DFT results

a free-standing (011) film of 4 cation layers cut from polar orthorhombic (Pca21) ZrO2, polar axis c, with 1 × (OH⁻ added on the positive face and H⁺ added on the negative face) per 38 Å² cell | HSE06 on r2SCAN+rVV10 geometries (remark: not checked against measurements; sensitive to the arrangement of H; the k-mesh can miss a band edge) | electron affinity (from the bulk band edge, polarization's positive face): 2.46 eV | electron affinity (from the bulk band edge, polarization's negative face): 1.29 eV
c-HfO2 (100) slab in vacuum (Fm-3m, 5 cation layers), pristine surface, fixed symmetry | HSE06 on r2SCAN+rVV10 geometries (remark: not checked against measurements; keeps its phase only while its symmetry is held; the k-mesh can miss a band edge) | electron affinity (from the bulk band edge, mean of both faces): 3.48 eV
free-standing Hf0.5Zr0.5O2 slab (parent phase: tetragonal P42/nmc, orientation: (101), cation layers: 5), indexed using lattice parameters 3.6, 3.6 and 5.2 Å, Hf planes alternating with Zr planes, 2 exchange(s) of type O → 2 F per 45 Å² on each of the two surfaces | r2SCAN+rVV10 (remark: not checked against measurements; the k-mesh can miss a band edge) | electron affinity (from the bulk band edge, face with the higher vacuum level): 4.36 eV | electron affinity (from the bulk band edge, face with the lower vacuum level): 4.32 eV
a free-standing (110) film of 6 cation layers cut from anatase (I41/amd) TiO2, bare | r2SCAN+rVV10 (remark: not checked against measurements; the k-mesh can miss a band edge) | electron affinity (from the bulk band edge, mean of both faces): 4.64 eV